First-principles data

When 12R-Cs2NaCrF6 is calculated with r²SCAN+U, the calculated direct band gap is 4.11 eV.

We ran an optimally tuned hybrid (PBE-based) on Be1 Ga2 N4 Si1 (Pna21, no. 33) and found that its tuned short-range exact-exchange mixing parameter is 26.3 % and its Wannier function spread (tuning orbital) is 1.40 Å².

We ran r²SCAN+rVV10 on N4 O4 (P21/c, no. 14) and found that its calculated band gap is 3.31 eV.

We ran the study of doping limits (r²SCAN+rVV10, against HSE06's band edges) on Al6 Cd2 Te11 (P21, no. 4) and found that its Fermi-level limit for hole doping, measured upward from the top of the valence band is 0.87 eV, its CBM energy minus n-type Fermi-level pinning energy is 1.03 eV and its lesser of the p-type doping limit above E_V and the n-type doping limit below E_C is 0.87 eV.